Calculations on Cr₂O₃F in Pc with r2SCAN+U yield a maximum on-site magnetic moment of 2.18 μ_B, a μ_0M of 0.97 T, an abs((N_↑ − N_↓)/(N_↑ + N_↓)) at E_F of 100 % and an energetic preference for ferromagnetism over the lowest-lying alternative ordering of 33 meV per magnetic atom.
Calculations on Cr2VS3 in P63/mcm with DFT-r2SCAN yield a maximum on-site magnetic moment of 3.40 μ_B, a μ_0M of 0.00 T, an abs((N_↑ − N_↓)/(N_↑ + N_↓)) at E_F of 0.0 % and an energetic preference for ferromagnetism over the lowest-lying alternative ordering of -157 meV per magnetic atom.